With r2SCAN, we obtain for Sr2InAl in No. 123 a formation energy of -0.32 eV per atom.

With r2SCAN+rVV10, we obtain for Na2CeInSe4 in No. 10 a μ_0M of 0.054 T and a spin polarization at E_F of 83 %.

With r2SCAN+rVV10, we obtain for Ba3Zr2S7 in Cmmm a hole effective mass along the a axis of 0.93 mₑ, a b-axis hole mass m_h,b of 1.1 mₑ and a hole effective mass along [001] of 47 mₑ.

Calculations on KAuBr2 in No. 166 with HSE06 yield a calculated minimum vertical gap between the valence and conduction bands of 4.81 eV, a calculated band gap with SOC of 4.13 eV and a calculated lowest direct energy gap with spin–orbit effects of 4.49 eV.